Crystal  Space group  Case  Functional  Remark  Result
InGaZnO₄  P2/m  zinc-on-gallium antisite, Ga and Zn ordered in rows, charge +1, spin 1, about Cs symmetry, nucleus: Zn with 5 O at 1.93 to 2.18 Å, part of the defect, 2.07 Å from the atom with the most spin  DD-PBE0 on HSE06 geometries  the sign means little, as η is near 1  eQV_zz/h (⁶⁷Zn) -19.0 MHz
zincite (ZnO)  -  zinc vacancy, charge -1, spin 1/2, about Cs symmetry, nucleus: Zn with 4 O at 1.94 to 2.00 Å, 2.0 Å from the atom with the most spin, mean of 2 alike  HSE06  -  eQV_zz/h (⁶⁷Zn) 17.1 MHz; η 0.48; spin density integrated over the atom's Voronoi cell 0.005 electrons; s-projected spin magnetization within the atom's PAW sphere -0.005 electrons; PAW-sphere p spin population of the atom -0.006 electrons; integrated d spin density inside the atomic PAW sphere 0.015 electrons